DFT results

We ran r²SCAN molecular dynamics on the recoil ejection of O from the surface of initially bare Al(110), then modified (added O: 8.9 per nm²) (kick along the outward normal to the O atom, which has 2 O-Al bonds to the surface and is outermost, 0.90 nm² cell at 0 K) (remark: not checked against measurements) and found that its estimated final outward KE of ejected O following a recoil of 11 eV is 0.11 eV and its estimated final outward KE of ejected O following a recoil of 12.41 eV is 2.14 eV.
We ran r²SCAN molecular dynamics on the recoil ejection of O from the surface of initially clean Ru(0001) surface with O at a coverage of 7.9 × 10¹⁴ cm⁻² (outermost surface O, 3-fold coordinated to Ru, kicked straight out along the normal, lateral cell area 0.76 nm², 0 K) (remark: not checked against measurements) and found that its estimated final outward KE of ejected O following a recoil of 5.819 eV is 0.17 eV and its estimated final outward KE of ejected O following a recoil of 7.976 eV is 2.39 eV.
When the recoil ejection of O from the surface of rearranged form of fluorinated wurtzite ZnO(10-10), with F (kick 50° from the outward normal at a random open azimuth to the O atom with 3 O-Zn bonds to the surface, 1.73 Å below the highest atom, 1.34 nm² cell at 0 K) is calculated with r²SCAN molecular dynamics (remark: not checked against measurements), the estimated final outward KE of ejected O following a recoil of 9.03 eV is 0.71 eV and the estimated final outward KE of ejected O following a recoil of 15.05 eV is 3.76 eV.
We ran r²SCAN molecular dynamics on the recoil ejection of O from the surface of initially bare cubic TaN(100), then modified (N replaced by O: 5.2 per nm²) (outermost surface O, 2-fold coordinated to Ta, kicked straight out along the normal, lateral cell area 0.77 nm², 0 K) (remark: not checked against measurements; r2SCAN probably overstates the slab's magnetism) and found that its estimated final outward KE of ejected O following a recoil of 9.127 eV is 0.31 eV and its estimated final outward KE of ejected O following a recoil of 11.85 eV is 3.20 eV.